Within LC-ωPBE-D3(BJ)/SMD//B3LYP-D4, the aqueous oxidation of the Si-P bond of SiH2(OH)-PH2 (a cluster model of phosphorus-doped silicon) by HO2⁻ (with 3 extra water molecules treated explicitly, 1 mol L⁻¹ etchant, oxidation via a multistep mechanism) (remark: this method missed its lab check) is found to have a Gibbs energy of the reactant complex relative to the separated reactants (25 °C) of -14.9 kJ/mol, a Gibbs energy of the first transition state relative to the separated reactants (Si-O forms, 25 °C) of 25.4 kJ/mol, a Gibbs energy of the intermediate relative to the separated reactants (adduct, 25 °C) of 4.1 kJ/mol, a Gibbs energy of the second transition state relative to the separated reactants (P-O forms, Si-P breaks, O-O breaks and H transfer, 25 °C) of 59.6 kJ/mol and a Gibbs energy of the product complex relative to the separated reactants (25 °C) of -407.6 kJ/mol. Within HSE06 ΔSCF on r²SCAN geometries, a F–Ga defect pair (F_i–Ga_In) in bixbyite indium oxide (charge -1, on the In site with 6 O at 2.18 Å, atom: F with 4 In at 2.19 to 2.56 Å and 6 O at 2.44 to 2.62 Å, part of the defect) (remark: such values missed their lab check, which had only other elements) is found to have a core-level F 1s binding-energy shift (relative to F on O's site at charge +1) of -2.10 eV. The reaction H(g) + Cl* → HCl(g) (abstraction by a radical) at a surface Si atom on unrelaxed (coherent) Si0.5Ge0.5(001)-(2×1) layer with the in-plane lattice of Si, −2.0% strain, Cl-terminated surface (2.36 nm² surface cell) was studied in transition-state theory on HSE06-D3(BJ)//r²SCAN+rVV10 (remark: r2SCAN+rVV10 missed its lab check on barriers; one random arrangement of the alloy), where its log10 of the rate of crossing the barrier in s⁻¹ (from the gas at 1 Torr, per free site, 400 °C) equals 3.3, its log10 of the rate of crossing the barrier in s⁻¹ (from the gas at 1 Torr, per free site, 600 °C) equals 4.0, its log10 of the rate of crossing the barrier in s⁻¹ (from the gas at 1 Torr, per free site, 800 °C) equals 4.4 and its log10 of the rate of crossing the barrier in s⁻¹ (from the gas at 1 Torr, per free site, 1000 °C) equals 4.7. Within rev-vdW-DF2, a vacancy of Se in free-standing monolayer WSe2 (2H) under 2% biaxial compression (remark: such values missed their lab check) is found to have a transition level above valence band (0/-1) of 1.53 eV, a transition level below conduction band (0/-1) of 0.02 eV and a transition level relative to the vacuum level (0/-1) of -3.71 eV.